DFT results

## Si5GeN8 [Pm]
r2SCAN results
average electron effective mass: 0.45 m_e